Calculated properties

IrRu3Ge4 [R3] / PET-OMat-S (machine-learned potential) / formation energy per atom -0.24 eV per atom
KCu4As3 [P4/mmm, no. 123] / PET-OMat-S (machine-learned potential) / lowest q = 0 optical phonon frequency ν_opt (minus sign if imaginary) 52.59 cm-1
Ir2InB [Cmcm] / r2SCAN / V/N 13.8 A^3/atom
Zn2SnSSe2 [Imm2, no. 44] / r2SCAN / formation energy per atom -0.47 eV per atom
Sc4RuNi [I422, no. 97], at 4 GPa / PET-OMat-S (machine-learned potential) / C44 16.42 GPa / Voigt-Reuss-Hill Poisson ratio ν_VRH 0.381 / isotropic aggregate VP 5.115 km s⁻¹ / aggregate shear-wave velocity VS 2.243 km s⁻¹ / Debye temperature ΘD from the average sound velocity 284.1 K
inverse perovskite La3InN, +1.5% biaxial strain in the (001) plane / PBEsol / lowest q = 0 optical phonon frequency ν_opt (minus sign if imaginary) 77.36 cm-1
V2OH2F2 [C2/c, no. 15], +3.6% shear strain between [010] and [001] / PBEsol / maximum local spin moment 1.483 Bohr magnetons / E(ε) − E(0) 2.500 meV per atom / shear stress 2.082 GPa
LaCu2BiO2Se2 [P4mm, no. 99] / HSE06 / computed energy gap 1.17 eV